Si(100)(2×1)-H, one H atop each dimer atom, etch step (*Si)2(*SiH)SiF + HF(g) + H2O(g) → (*Si)(*SiH)SiF2 + *SiH + H2O(g) (HF breaking the Si-Si back bond, with H2O as the proton's relay), in-plane supercell area: 1.18 nm2; r²SCAN+rVV10 (remark: not checked against measurements); co-adsorption energy of both molecules before reaction (negative if bound) -0.91 eV; reaction energy (from the separated reactants to the separated products) -0.87 eV; reaction energy (from the separated reactants to the adsorbed products, before desorption) -1.23 eV; desorption energy of the gaseous product 0.35 eV
α-cristobalite SiO2(101) surface with 4.9 single silanols/nm², etch step (*O)3Sn(OH) + HF(g) + H2O(g) → (*O)3SnF + H2O(g) + H2O(g) (HF replacing OH, with H2O as the proton's relay; Sn in place of the reacting Si atom), lateral cell size: 1.63 nm²; r²SCAN+rVV10 (remark: not checked against measurements; a lower adsorbed state, with the proton already passed, may exist); co-adsorption energy of both molecules before reaction (negative if bound) -1.75 eV
β-Si3N4(0001) with 6.0 NH2 and 6.0 NH per nm², etch step (*N)2(*NH)Si(NH2) + HF(g) + NH3(g) → (*N)2(*NH)SiF + NH3(g) + NH3(g) (HF replacing NH2, with NH3 as the proton's relay), 1.50 nm² cell; HSE06-D3(BJ)//r²SCAN+rVV10 (remark: not checked against measurements); co-adsorption energy of both molecules before reaction (negative if bound) -1.17 eV; reaction energy (from the separated reactants to the separated products) -0.90 eV